compound & symmetry & system & theory & result \\
\hline
hcp Cu & P63/mmc & +2% biaxial strain in the (11-20) plane & DFT (PBEsol) & lowest optical phonon at the zone centre (negative if imaginary) 96.03 cm⁻¹ \\
barium aluminum tantalate & #225 & - & DFT (PBE) & elastic Debye temperature 499.4 K \\
Hf2Ta5N7 & #12 & - & r²SCAN+SOC & density of states within about 0.4 eV of the Fermi level 0.341 states/eV per atom \\
Mo3Mn3Pt2 & P-6m2 & - & DFT (PBE) & density of states within about 0.2 eV of the Fermi level 0.956 states/eV per atom \\